First-principles data

| formula | system | theory | remark | SAM formation energy per molecule vs the unfunctionalized surface and gas-phase precursor (negative if exothermic) [eV] |
|---|---|---|---|---|
| α-quartz SiO2(10-10) with 7.6 vicinal silanols per nm² | ordered monolayer of the silanetriol C10H7F17O3Si (O-H* + R-Si(OH)3 → O-Si(OH)2R* + H2O, R = 1H,1H,2H,2H-perfluorodecyl), 3.82 molecules/nm², 1 per cell | optB88-vdW on rev-vdW-DF2 geometries | not checked against measurements; the silanes aren't cross-linked | -1.72 |